Simulation summary

Calculations on SrHfZn2 [P4/mmm] (+2% uniaxial strain along [001], other dimensions held) with DFT (PBE) yield a mean nearest-neighbour distance of 3.002 Å, a minimum first-shell distance around Zn of 2.880 Å and a longest Zn–neighbour distance in the first coordination sphere of 2.996 Å.
Calculations on natrite (Na2CO3) (+3% equibiaxial strain in (010), other strain components zero) with DFT (PBE) yield a mean nearest-neighbour distance of 1.707 Å, a minimum first-shell distance around C of 1.303 Å and a longest C–neighbour distance in the first coordination sphere of 1.307 Å.
With rev-vdW-DF2, we obtain for Ge2Ga2Te5 [P-3m1] (+2% biaxial strain in the (0001) plane, other dimensions held) a mean nearest-neighbour distance of 2.868 Å, a minimum first-shell distance around Ga of 2.774 Å and a longest Ga–neighbour distance in the first coordination sphere of 3.131 Å.
Calculations on scheelite-type RuKO4 (+4.5% equibiaxial strain in (110), other strain components zero) with DFT (PBEsol) yield a mean nearest-neighbour distance of 1.916 Å, a minimum first-shell distance around Ru of 1.731 Å and a longest Ru–neighbour distance in the first coordination sphere of 1.732 Å.
With DFT (PBEsol), we obtain for orthorhombic Cr3Si4As2 [C222] (same cell size and shape as V3Si4As2) a mean nearest-neighbour distance of 2.481 Å and an average of the 10 shortest interatomic distances from the Cr site of 2.606 Å.
Calculations on monoclinic SnGe3Se3Te [Pm] (+1.8% shear, axes [100] and [010]) with rev-vdW-DF2 yield a mean nearest-neighbour distance of 2.631 Å, a minimum first-shell distance around Te of 2.792 Å and a longest Te–neighbour distance in the first coordination sphere of 3.374 Å.
With DFT (PBEsol), we obtain for tetragonal SnCs2Br4Cl2 [I4/mmm] (same cell size and shape as Rb2SnBr4Cl2) a mean nearest-neighbour distance of 2.800 Å and an average of the 12 shortest interatomic distances from the Cs site of 3.703 Å.
Calculations on monoclinic NiFeMn4B4 [C2/m] (same cell size and shape as W4FeNiB4) with DFT (PBEsol) yield a mean nearest-neighbour distance of 2.044 Å and an average of the 15 shortest interatomic distances from the Mn site of 2.609 Å.
With DFT (PBEsol), we obtain for CuZn [Pm-3m] (on the lattice of AgZn) a mean nearest-neighbour distance of 2.701 Å and an average of the 8 shortest interatomic distances from the Cu site of 2.701 Å.
Calculations on trigonal MoWS3Se [P3m1] (+1.6% equibiaxial strain in (0001), other strain components zero) with PBE+D3(BJ) yield a mean nearest-neighbour distance of 2.438 Å, a minimum first-shell distance around Se of 2.536 Å and a longest Se–neighbour distance in the first coordination sphere of 2.536 Å.
With DFT (PBE), we obtain for a freestanding sheet of GeYSbSe4 (same cell size and shape as GeBiSbSe4) a mean nearest-neighbour distance of 2.687 Å, a height difference Δz between the highest and lowest atoms of 10.23 Å and an average of the 6 shortest interatomic distances from the Y site of 2.897 Å.
With DFT (PBEsol), we obtain for WMoGe2Si2 [C2/m] (+1.5% biaxial strain in the (010) plane, other dimensions held) a mean nearest-neighbour distance of 2.655 Å, a minimum first-shell distance around Mo of 2.684 Å and a longest Mo–neighbour distance in the first coordination sphere of 2.723 Å.
With DFT (PBEsol), we obtain for rhombohedral KHV2O6 [R3] (same cell size and shape as AgHV2O6) a mean nearest-neighbour distance of 1.670 Å and an average of the 6 shortest interatomic distances from the K site of 2.443 Å.
Calculations on a sheet of HfSnSe2Te2 (+2.4% biaxial strain in its plane) with DFT (PBE) yield a mean nearest-neighbour distance of 2.789 Å, a height difference Δz between the highest and lowest atoms of 3.642 Å, a minimum first-shell distance around Te of 2.918 Å and a longest Te–neighbour distance in the first coordination sphere of 3.041 Å.
With DFT (PBEsol), we obtain for MoSi2 [P6222] (on the lattice of TaSi2) a mean nearest-neighbour distance of 2.579 Å and an average of the 10 shortest interatomic distances from the Mo site of 2.688 Å.
With DFT (PBEsol), we obtain for a sheet of SnS a mean nearest-neighbour distance of 2.556 Å, a height difference Δz between the highest and lowest atoms of 2.845 Å, a lattice parameter along the a axis of 4.035 Å, a cell parameter along the b axis of 4.086 Å and an average of the 5 shortest interatomic distances from the S site of 2.822 Å.
Calculations on tetragonal Sn2Ba3 [P43212] (uniaxially strained by -1.5% along [001], zero transverse strain) with DFT (r2SCAN) yield a mean nearest-neighbour distance of 3.326 Å, a minimum first-shell distance around Sn of 2.965 Å and a longest Sn–neighbour distance in the first coordination sphere of 2.965 Å.
Calculations on orthorhombic Zn2Hg2CdTe5 [Imm2] (uniaxially strained by +2.25% along [100], zero transverse strain) with DFT (PBEsol) yield a mean nearest-neighbour distance of 2.743 Å, a minimum first-shell distance around Zn of 2.667 Å and a longest Zn–neighbour distance in the first coordination sphere of 2.692 Å.
With DFT (PBE), we obtain for cubic HgCsCl3 (uniaxially strained by +1.5% along [110], zero transverse strain) a mean nearest-neighbour distance of 2.932 Å, a minimum first-shell distance around Hg of 2.700 Å and a longest Hg–neighbour distance in the first coordination sphere of 2.721 Å.
With DFT (PBEsol), we obtain for hexagonal CdHgS2 [P63mc] (+2.25% shear, axes [0001] and [11-20]) a mean nearest-neighbour distance of 2.533 Å, a minimum first-shell distance around S of 2.527 Å and a longest S–neighbour distance in the first coordination sphere of 2.550 Å.
With DFT (PBEsol), we obtain for rhombohedral Ni2PtFe [R-3m] (uniaxially strained by +1% along [0001], zero transverse strain) a mean nearest-neighbour distance of 2.495 Å, a minimum first-shell distance around Ni of 2.458 Å and a longest Ni–neighbour distance in the first coordination sphere of 2.668 Å.
Calculations on trigonal W3VS4Se4 [P3m1] (same cell size and shape as TaW3S4Se4) with PBE+D3(BJ) yield a mean nearest-neighbour distance of 2.444 Å and an average of the 6 shortest interatomic distances from the V site of 2.423 Å.
Calculations on monoclinic ZrHf2GeSi2N8 [C2] (uniaxially strained by +2% along [010], zero transverse strain) with DFT (PBEsol) yield a mean nearest-neighbour distance of 1.816 Å, a minimum first-shell distance around Si of 1.715 Å and a longest Si–neighbour distance in the first coordination sphere of 1.775 Å.
Calculations on hexagonal GaAs [P63mc] (same cell size and shape as InAs) with DFT (PBEsol) yield a mean nearest-neighbour distance of 2.628 Å and an average of the 4 shortest interatomic distances from the Ga site of 2.632 Å.